DFT results

At the PBEsol level, orthorhombic FeSeS (#31) ((100) biaxial strain, ε = -2.4%) shows a volume per atom of 14.0 Å^3/atom.
According to PBE+U, cubic Gd6Rh7Ga8Sn8 (#225) has a volume per atom of 20.0 Å^3/atom.